(0001)-oriented Mn2GeO6 surface (space group P-31m) by r2SCAN -> E_surf 1.1 J/m²
WCo2Ru (space group Cmcm) by r2SCAN -> volumetric mass density 13.44 g/cm^3, formation energy with respect to competing phases 60 meV/atom, E_coh 5.89 eV atom⁻¹, N(E_F) 0.49 per eV per atom
MgAl2HfN4 (space group R-3m) by r2SCAN -> shear elastic modulus 116 GPa, modulus of elasticity 291 GPa
LaW4Mo2N9 (space group Amm2) by r2SCAN -> E_f -0.8 eV atom⁻¹
Mg5Ta4O15 (space group P1) by PBEsol -> E_f -2.9 eV atom⁻¹
ZrNi2Cd3 (space group Fd-3m) by r2SCAN -> E_f -0.2 eV atom⁻¹
Ac2Sn2O7 (space group Fd-3m) by DD-r2SCANH with spin-orbit coupling -> calculated energy gap 4.8 eV
Hf3GaGe3SiTe (space group I-4m2) by r2SCAN+rVV10 -> volumetric mass density 9.58 g/cm^3, formation energy with respect to competing phases 34 meV/atom, E_coh 5.34 eV atom⁻¹, N(E_F) 0.28 per eV per atom
ScTi2N (space group Cmmm) by r2SCAN -> magnetic moment per atom 0.0 μB per atom
BiAlO3 (space group R-3) by DD-RSH-CAM with spin-orbit coupling -> calculated difference between the lowest direct and fundamental band gaps (E_dir − E_g) in DD-RSH-CAM 0.64 eV
(221)-oriented Y3AlO6 surface (space group Cmc21) by r2SCAN (remark: may be polar) -> E_surf 1.3 J/m²
ReIr2 (space group Cmcm) by r2SCAN -> E_f -0.3 eV atom⁻¹
Zr3N4 (space group R-3m) by DD-r2SCANH with spin-orbit coupling -> calculated energy gap 2.0 eV [experimental value: Zr3N4 (cubic (c-Zr3N4), I-43d): band gap 1.6 eV]
(101)-oriented Sr3Sc2O6 surface (space group I4/mmm), slab: large by the study of adsorption in HSE06+D4 (starting from r2SCAN's structures) -> HSE06-D4 adsorption energy of CO -0.97 eV
K3Co2TaN4 (space group P-1) by r2SCAN -> incompressibility 41 GPa
Li3Ta3O8 (space group R-3m) by r2SCAN -> atomic volume 11 Å^3/atom